Cu6TaNbTe8 (space group P-4m2, no. 115) was studied in DFT (r2SCAN), where its bulk modulus B_0 equals 34 GPa.

Within DFT (r2SCAN), ZnCN2 (space group I-42d, no. 122) is found to have a bulk modulus B_0 of 79 GPa.

Within r2SCAN+U, NiGe(BO3)2 (space group R-3) is found to have a bulk modulus B_0 of 193 GPa.

CaCrTeO6 (space group Cc, no. 9) was studied in r2SCAN+U, where its bulk modulus B_0 equals 113 GPa.

ZnGa3ON3 (space group P1, no. 1) was studied in DFT (r2SCAN), where its bulk modulus B_0 equals 180 GPa.

Sc4CoRu (space group I422, no. 97) was studied in DFT (r2SCAN), where its bulk modulus B_0 equals 88 GPa.

Within r2SCAN+rVV10, Ta5B6 (space group Cmmm, no. 65) is found to have a bulk modulus B_0 of 310 GPa.

Within DFT (r2SCAN), KAlF4 (space group P21/m, no. 11) is found to have a bulk modulus B_0 of 46 GPa.

La2CdO4 (space group Fd-3m, no. 227) was studied in DFT (r2SCAN), where its bulk modulus B_0 equals 100 GPa.

Ba3Bi4O12 (space group Im-3m, no. 229) was studied in DFT (r2SCAN), where its bulk modulus B_0 equals 122 GPa.

K2PdBi2 (space group Cmcm, no. 63) was studied in r2SCAN+rVV10, where its bulk modulus B_0 equals 20 GPa.

Mn2FeB2 (space group P4/mbm, no. 127) was studied in DFT (r2SCAN), where its bulk modulus B_0 equals 220 GPa.